Computed values

wurtzite ZnTe in P63mc, (11-20) surface, 4.4 Å film; PBE; ionization potential 5.63 eV [measured: ZnTe (phase not stated): ionisation energy 5.76 eV (photothreshold)]
rock-salt AlN (001), 10.1 Å film; rSCAN; ionization potential 5.00 eV [measured: AlN (P63mc): ionisation energy 9.5 eV (air-exposed epitaxial film, unchanged after sputter and anneal, synchrotron ARUPS)]
ZrPtS₂Se₂ in Pm, two-dimensional crystal, 4 layers; PBE (remark: doubtful); ionization potential 5.12 eV
LiAlPI (112̄0) in R3m, 4.2 Å film; PBE (remark: doubtful: the cells may differ in a second way, such as a distortion that only some of them made, so their differences needn't come from the stated change); ionization potential 5.02 eV